Calculated properties

a mean-field microkinetic model on RPBE//rev-vdW-DF2 (worse than guessing on published processes) predicts that the thermal ALD process for NbSi2 with NbF5 as the first precursor and SiH3N(CH3)2 as the second reactant on Si-terminated NbSi2(10-12) (doses: 10 Pa for 2 s then 100 Pa for 10 s, with 5 s purges) (remark: this model missed its lab check; some by-products' volatility is assumed; saturation is unsure, as dense layers rebuild the surface; no growth of NbSi2, with solid Si3N4 favoured; that may be false, as this functional puts deposition too far uphill; not yet steady) has a net Nb GPC at 100 °C of 0.00 atoms/nm² and a net Si GPC at 100 °C of 0.0060 atoms/nm².